1. Ag₃PuCl₂F₆ [C2/m, #12]: r2SCAN+U density of electronic states at εF 0.31 per eV per atom